Within rMS-RPBEl, hexagonal Pt4UB (P6/mmm, hexagonal) (biaxial ε∥ = +0.5%, (11-20) plane) (remark: doubtful: the cells may be in different spin or electronic states, so their differences needn't come from the stated change) is found to have a net spin moment of 0.36 Bohr magnetons per atom.
L12 trinickel aluminide (+1.6% [111] uniaxial strain) was studied in EAM (force field), where its E_strain equals 2.741 meV/atom and its uniaxial stress (tension positive) equals 4.957 GPa.
tetragonal Cr2La3N6 (I4/mmm, tetragonal) (opposite spins on successive (110) layers) was studied in r2SCAN meta-GGA, where its cell volume per atom equals 13.6 Å³/atom.
Ga4Al2AsSb5 (C2) (+1% biaxial strain in the (001) plane, other dimensions held) was studied in M06-2X, where its theoretical energy gap equals 3.26 eV.
Within HSE06 hybrid DFT, trigonal Cu2BiLaO4 (P-3m1, trigonal) (keeping the LaYCu2O4 lattice) is found to have a theoretical smallest valence-to-conduction band gap at the same k-point of 3.417 eV, a Voigt–Reuss–Hill shear modulus of 19.40 GPa, a Young's modulus E in the Hill approximation of 55.58 GPa, an elastic modulus C11 of 184.1 GPa, an elastic modulus C12 of 98.32 GPa and an elastic modulus C13 of 109.9 GPa.
Within HSE06 hybrid DFT, trigonal Mg2PbSnSe2Te2 (P3m1, trigonal) (biaxial ε∥ = -1%, (0001) plane) is found to have a photon energy at which the absorption coefficient reaches 10 μm⁻¹ of 2.657 eV, a power reflection coefficient at 589 nm of 27.47 %, an index of refraction n for 589 nm light of 3.202, an imaginary refractive index (589 nm) of 0.037, an index of refraction n for 193 nm light of 1.524 and an imaginary refractive index (193 nm) of 1.657.
Al4BP5 (I-4m2) was studied in GFN1-xTB (tight binding), where its cell volume per atom equals 19.5 Å³/atom.
Within MACE-MPA-0 (machine-learned potential), GaAlS2 (I4/mcm) is found to have a wavenumber of the lowest-lying optical phonon at the Brillouin zone centre (negative if imaginary) of -94.25 cm^-1.
Within DFT (PBEsol), Mn8P2Sb5As (Cm) is found to have an electronic density of states near the Fermi level (within about 0.4 eV) of 0.669 states/eV per atom, a spin polarisation of the electronic states near the Fermi level of -33.20 % and a largest local magnetic moment (spin contribution) of 2.210 Bohr magnetons.
IrCo3 (P-6m2) was studied in DFT (PBEsol) (remark: not the ground state), where its cell volume per atom equals 11.6 Å³/atom.
Within vdW-DF-cx+U, monoclinic Ni2Cu2TeO6 (C2/m, monoclinic) is found to have an electronic density of states near the Fermi level (within about 0.4 eV) of 0.176 states/eV per atom, a spin polarisation of the electronic states near the Fermi level of 21.87 % and a largest local magnetic moment (spin contribution) of 1.709 Bohr magnetons.
Within r2SCAN meta-GGA, monoclinic Y6C2N (C2/m, monoclinic) (biaxial ε∥ = -1.5%, (010) plane) is found to have an a of 15.63 Å, a lattice parameter b of 3.612 Å, a c-axis length of 7.200 Å, a density ρ of 4.833 g cm⁻³, a nearest-neighbor distance averaged over all atoms of 2.432 Å and a minimum first-shell distance around Y of 2.409 Å.